[RPBE//rev-vdW-DF2] reaction Ru(CH3)Cp(CO)2(g) + 14 H2O(g) → Ru(s) + 8 CO2(g) + 18 H2(g) (remark: this method missed its lab check, putting depositions too far uphill): electronic reaction energy = 4.91 eV, reaction free energy with each gas at 1 bar (200 °C) = -3.59 eV, reaction free energy with each gas at 1 bar (300 °C) = -4.72 eV, reaction free energy with each gas at 1 bar (400 °C) = -5.88 eV
[optB88-vdW//rev-vdW-DF2] the reaction Rh(hfac)(CO)2(g) + 1/2 Si2H6(g) → Rh(s) + SiH3OC(CF3)(CHC(CF3)(O))(g) + 2 CO(g), hfac: hexafluoroacetylacetonate (remark: this method missed its lab check, putting depositions too far uphill): electronic reaction energy = 0.84 eV, reaction free energy with each gas at 1 bar (200 °C) = -0.32 eV, reaction free energy with each gas at 1 bar (300 °C) = -0.54 eV, reaction free energy with each gas at 1 bar (400 °C) = -0.77 eV
[r2SCAN+rVV10//rev-vdW-DF2] the reaction Ir(CH2CHCH2)3(g) → Ir(s) + 3 CH2CCH2(g) + 3/2 H2(g) (remark: this method missed its lab check, putting depositions too far uphill): electronic reaction energy = 3.78 eV, reaction free energy with each gas at 1 bar (200 °C) = 0.56 eV, reaction free energy with each gas at 1 bar (300 °C) = 0.01 eV, reaction free energy with each gas at 1 bar (400 °C) = -0.55 eV
[r2SCAN+rVV10//rev-vdW-DF2] reaction Mo(C6H6)(CO)3(g) + 3/4 CH3CH2OH(g) → Mo(s) + 5/4 C6H6(g) + 3/4 CH3CHO(g) + 3/2 CO2(g) (remark: this method missed its lab check, putting depositions too far uphill): electronic reaction energy = -0.67 eV, reaction free energy with each gas at 1 bar (200 °C) = -1.74 eV, reaction free energy with each gas at 1 bar (300 °C) = -1.95 eV, reaction free energy with each gas at 1 bar (400 °C) = -2.16 eV